Q: What does r²SCAN+rVV10 give for orthorhombic AlBa3O3NHF (Pnma)?
A: The formation energy per atom is -2.67 eV atom⁻¹.

Task: estimate the r²SCAN+rVV10 result for LiZnGaAs2 (P-4m2).
Answer: formation energy per atom -0.47 eV atom⁻¹

Q: What does r²SCAN give for monoclinic Ag2CuNa2KAs2 (C2/m)?
A: The formation energy per atom is -0.42 eV atom⁻¹.

Task: estimate the r²SCAN+rVV10 result for hexagonal Pd2Hf (P6_222).
Answer: formation energy per atom -0.78 eV atom⁻¹

Q: What does r²SCAN+U give for ScIrMo6O16 (Immm)?
A: The formation energy per atom is -2.09 eV atom⁻¹.

Task: estimate the r²SCAN result for Y4ScPt3 (I4/mcm).
Answer: formation energy per atom -1.06 eV atom⁻¹

Task: estimate the r²SCAN+rVV10 result for trigonal SnO2 (P-3m1).
Answer: formation energy per atom -1.71 eV atom⁻¹
In experiments on SnO2 (rutile, P42/mnm), the formation enthalpy is -138.8 kcal/mol.

Task: estimate the r²SCAN result for trigonal ThSc8N9 (P-31m).
Answer: formation energy per atom -2.06 eV atom⁻¹

Task: estimate the r²SCAN result for trigonal La10O10TeSe4 (P-3m1).
Answer: formation energy per atom -3.35 eV atom⁻¹

Q: What does GGA-PBEsol give for hexagonal AlPt2Ca (P6_3/mmc)?
A: The formation energy per atom is -0.90 eV atom⁻¹.

Q: What does r²SCAN give for triclinic TlGe24Si11O71F (P1)?
A: The formation energy per atom is -2.08 eV atom⁻¹.

Task: estimate the HSEsol result for triclinic GaMg8Te6Se3 (P1).
Answer: formation energy per atom -1.01 eV atom⁻¹

Task: estimate the r²SCAN+rVV10 result for monoclinic In2Cd2Te5 (C2).
Answer: formation energy per atom -0.47 eV atom⁻¹

Task: estimate the r²SCAN+rVV10 result for orthorhombic Sn2LuCaBaSe (Pmmn).
Answer: formation energy per atom -1.23 eV atom⁻¹

Task: estimate the r²SCAN+rVV10 result for orthorhombic InPt2Cs2 (Immm).
Answer: formation energy per atom -0.25 eV atom⁻¹

Task: estimate the r²SCAN+rVV10 result for rhombohedral LaBO3 (R-3c).
Answer: formation energy per atom -3.31 eV atom⁻¹

Q: What does r²SCAN give for monoclinic BiPd5 (C2/m)?
A: The formation energy per atom is -0.20 eV atom⁻¹.

Q: What does r²SCAN give for calcite-type ScBO3?
A: The formation energy per atom is -3.27 eV atom⁻¹.

Q: What does optB88-vdW give for MoSi7Se8S7Cl (P1)?
A: The formation energy per atom is -0.47 eV atom⁻¹.

Task: estimate the r²SCAN result for hexagonal TmNa3Si2O7 (P6_3).
Answer: formation energy per atom -2.93 eV atom⁻¹

Task: estimate the r²SCAN result for orthorhombic MoW3 (Cmcm).
Answer: formation energy per atom 0.00 eV atom⁻¹

Task: estimate the r²SCAN result for tetragonal Ga2CoFe (P4/mmm).
Answer: formation energy per atom -0.06 eV atom⁻¹

Task: estimate the HSE result for monoclinic In7Cu8BaO15F (Cm).
Answer: formation energy per atom -1.28 eV atom⁻¹

Q: What does r²SCAN give for rhombohedral Sc3N2H2 (R-3m)?
A: The formation energy per atom is -1.56 eV atom⁻¹.